First-principles data

Calculations on the reaction [C2F3O2]* + Ru(tmm)(CO)3 → [C2F3O2]Ru(tmm)(CO)2* + CO (Ru(tmm)(CO)3 = tricarbonyl(trimethylenemethane)ruthenium) at a full inhibitor layer of CF3COOH (bound by CF3COOH + OH* → C2O2F3* + H2O; 3.4 per nm²), less one molecule per cell, on amorphous SiO2 with 4.1 OH per nm² (1.45 nm² cell) with ωB97M-V//r2SCAN+rVV10 (remark: not checked against measurements; an unconfirmed saddle; one patch of a glass that a learned potential made; the slab has a lower form) yield an apparent barrier (transition state vs. separated reactants) of 0.94 eV and an activation energy from the adsorbed state of 1.61 eV.